1. Ru (0001), bare, tetrakis(dimethylamido)hafnium adsorbed on a full inhibitor layer of 3-hexyne (bound by hexyne → C6H9* + ½ H2; 3.2 per nm²), less one molecule per cell,, cell footprint 1.57 nm²: r²SCAN+rVV10 (remark: a better pose may have been missed) closest approach of the molecule's Hf to any inhibitor H atom 3.13 Å, precursor Hf height above the top non-hydrogen atom of the undisturbed layer 3.4 Å, q_Bader of the adsorbed molecule 0.02 e
2. amorphous InGaZnO₄ with a low mass density of 5.24 g cm⁻³, O atom (bonded to 2 In and 1 Zn; to 3 In and 1 Zn without the defect; 2.11 Å from the defect) at an O vacancy holding one H (charge +1; as H on metal; the missing O was bonded to 2 In and 2 Zn; nearest metals Zn at 1.7 Å, In at 2.3 Å, Zn at 2.4 Å, In at 2.8 Å and Zn at 4.3 Å): HSE06 on r²SCAN geometries (remark: such values missed their lab check; a learned potential made the glass; includes a lasting rearrangement of the glass) oxygen-17 quadrupolar coupling C_Q 5.83 MHz